First-principles data

| Crystal | Symmetry | Functional | Density [g/cc] | Atomisation energy per atom [eV per atom] |
|---|---|---|---|---|
| La₂NBrCl₂ | #15 | r²SCAN | 4.72 | 5.18 |